1. C12H17NO3 (No. 2): r²SCAN+rVV10 ΔH_f -0.23 eV atom⁻¹
2. AuBrF2 (C2/m): r²SCAN+rVV10 shifted to the HSE06 gap calculated absorption threshold measured from the band-gap energy 0.18 eV, lowest photon energy with direct absorption coefficient α_dir ≥ 10 μm⁻¹ 3.37 eV, absorption coefficient at 589 nm from direct transitions 0.00 per μm, ideal solar cell efficiency for a 0.5 μm thick absorber with direct absorption only 6.4 %
3. CsCaIBr2 (No. 140): r²SCAN+rVV10 effective hole mass parallel to the ab plane 4.5 m0, effective hole mass along the crystallographic c axis 1.3 m0
4. BaAg2Br4 (No. 122): r²SCAN+rVV10 shortest Ag–Br bond length 2.72 Å, shortest Ba–Br bond length 3.20 Å
5. Ra2AcNbO6 (No. 12): r2SCAN meta-GGA energy separation between the two highest valence bands 0.01 eV
6. CsZnInCl4 (No. 11): r²SCAN+rVV10 m_e* 0.88 m0
7. C7H6S5 (No. 2): r²SCAN+rVV10 electron effective mass at 14° from [1−11] 1.3 m0, electron effective mass at 22° from [110] 2.7 m0, electron effective mass at 14° from [10−1] 3.2 m0
8. MnFe6Co5 (No. 65): r2SCAN meta-GGA shear modulus μ 100 GPa, Young's modulus 254 GPa, Poisson coefficient 0.27, mass per unit volume 8.20 g/cc, bulk modulus −V(∂P/∂V) 180 GPa, universal elastic anisotropy (A_U) 0.65
9. HfRuIr6 (P4/mmm): HSE06 hybrid DFT calculated energy band gap 0.00 eV
10. LaSc3S6 (No. 11): r²SCAN shifted to the HSE06 gap 589 nm refractive index along an indicatrix axis inclined at 15° to a 2.95, n (E ∥ b, λ = 589 nm) 3.01, refractive index (589 nm, 34° from c) 3.01
11. Ta4NbRh (No. 65): r2SCAN meta-GGA L* value 84, CIE 1976 a* coordinate -1, b* (CIELAB color) 2, colour coordinate C* (CIELAB) 2
12. Sc2ZnS (No. 63): r2SCAN meta-GGA bare intraband plasma frequency ħω_p 3.40 eV, lowest unscreened intraband plasma energy over electric-field directions 2.72 eV, lowest bulk plasmon energy 12.38 eV, LSPR quality factor −ε′/ε″ (λ = 633 nm) 0.72, solar energy absorption of an opaque layer 43 %, T_lum (film thickness 10 nm) 49 %